Crystal  Symmetry  System  Theory  Remark  Result  experimental value
hcp Ni  P63/mmc  (11-20) surface, 7.3 Å film  MACE-MPA-0 (machine-learned potential)  -  surface energy 3.1 J/m²  Ni (Fm-3m): mean surface energy = 2.28 J/m² (solid-vapor surface)
Ga4Au4Pd3NiPt4  I4mm  -  r2SCAN  -  density 15.30 g/cm³; mean distance to the nearest neighbour 2.625 Å; lattice constant a 5.811 Å; lattice constant c 14.30 Å; mean distance from Pd to its 13 nearest neighbours 2.801 Å; mean distance from Ni to its 13 nearest neighbours 2.780 Å  -
Ni3CuY2Ge4  P-4m2  -  HSE06  -  density of states within about 0.4 eV of the Fermi level 0.320 states/eV per atom  -
Zn2Ba3Ge4  -  (110)-oriented slab, thickness ≈ 8 Å, indices referred to the ordered cell, Cd substituted for the outermost Zn  PBEsol  -  mean distance to the nearest neighbour 2.749 Å; height between the outermost atoms 6.886 Å; distance from a replaced site to the nearest atom of the rest of the film 2.556 Å  -
InGaSe2  Imm2  sheet, 2 layers  r2SCAN+D3(BJ)  -  theoretical band gap 1.6 eV  -
ordered Cd0.75Zn0.25S0.5Se0.5  Cmm2  neutral point defect V_Cd (site 1 of 2), supercell of 32 atoms  r2SCAN  -  mean outward shift of the defect site's first shell of neighbours -0.153 Å; largest shift of a host atom 0.259 Å  -
Al3Fe2Si  Fd-3m  -  optB86b-vdW  doubtful: it includes the strain energy of another functional's geometry  energy of formation -0.4 eV per atom  -
LaAgSeTe  R-3m  neutral Ag vacancy, 32-atom cell, from the pure elements  PET-MAD-S 1.6 (machine-learned potential)  -  defect formation energy 0.2 eV  -
ordered Hf0.5Zr0.5As0.5P0.5  P-6m2  -  r2SCAN  -  volume 19 Å³ per atom  -
Ru2Rh2Co5  Imm2  -  PBEsol  -  density of states within about 0.4 eV of the Fermi level 1.459 states/eV per atom; spin polarisation near the Fermi level -10.42 %; largest spin moment on one atom 1.195 μB; energy of mixing from Rh4Co5 and Ru4Co5 in the I4/mmm structure 8.348 meV/atom  -
Ca4S3  R-3m  -  PBEsol  -  bulk modulus 46 GPa  -
Ca2MnPd3As4  P-4m2  neutral Pd-on-As antisite (site 2 of 3), 30-atom cell  r2SCAN  -  density of states within about 0.4 eV of the Fermi level 0.404 states/eV per atom; spin polarisation near the Fermi level 10.21 %; net spin moment of the cell 11.96 μB; largest spin moment on one atom 4.075 μB  -
ordered Hf0.5Zr0.5S0.75Se1.25  P1  neutral point defect Zr_Hf (next to 6 Se), supercell of 24 atoms  r2SCAN  -  theoretical widest gap near the Fermi level 0.587 eV; theoretical gap between filled and empty levels 0.587 eV  -
LaTi2Ir2  I4/mmm  neutral Ir vacancy, 25-atom cell  r2SCAN  -  mean outward shift of the defect site's first shell of neighbours 0.046 Å; largest shift of a host atom 0.053 Å  -
(010) NbLi2O3 surface  C2/m  film 13.2 angstroms in thickness  HSE06  -  surface energy 1.7 J/m²  -
IrSr2O3  Immm  -  r2SCAN  -  lattice constant a 3.664 Å; lattice constant b 3.827 Å; lattice constant c 12.96 Å; density 7.595 g/cm³; mean distance to the nearest neighbour 2.155 Å; shortest distance between two atoms 1.914 Å  -